- tetragonal YbCoIn5 [P4/mmm, no. 123]: hybrid DFT (HSE06) (remark: doubtful) density of states within about 0.4 eV of the Fermi energy 0.365 states/eV per atom
- rhombohedral Ca3GeN3 [R-3, no. 148], neutral vacancy on the Ca sublattice, 28-atom supercell, referenced to the pure elements: r2SCAN+D3(BJ) (remark: doubtful: it includes the strain energy of another functional's geometry) energy of formation 3.97 eV